Formula & Case & Functional & Remark & O 1s XPS binding energy shift vs. the mean over O atoms in the defect-free film [eV] \\
\hline
InGaZnO$_4$ with an amorphous structure & O atom (of a hydroxyl; neighbours Zn at 1.94 Å (which has 4 O), In at 2.14 Å (6 O), Zn at 2.14 Å (5 O); H at 0.986 Å; 0.99 Å from the defect) at interstitial H (charge +1; as a hydroxyl; nearest metals In at 2.4 Å, Zn at 2.5 Å, Zn at 2.6 Å, In at 2.6 Å and Ga at 2.7 Å) & r²SCAN ΔSCF & a learned potential made the glass; without the cell's charged background, about 0.2 eV higher per unit of positive charge & 1.64 \\